| crystal | symmetry | functional | electrons per atom (filled shells, La 5d) | band centre from the Fermi level (filled shells, La 5d) [eV] | electrons per atom (filled shells, La 4f) | band centre from the Fermi level (filled shells, La 4f) [eV] | electrons per atom (filled shells, Au 5d) | band centre from the Fermi level (filled shells, Au 5d) [eV] |
|---|---|---|---|---|---|---|---|---|
| La2Au4ZnBi | P-3m1 | r2SCAN | 2.3 | -2.70 | 0.2 | -2.42 | 9.6 | -4.62 |